## orthorhombic Hf3Cu4Si4 [Immm, orthorhombic]
r2SCAN results
average interband ε₂ between 800 and 2500 nm: 23

## EuPd2Sn2 [P4/nmm]
r2SCAN results
electronic density of states N(EF) with SO coupling: 0.83 per eV per atom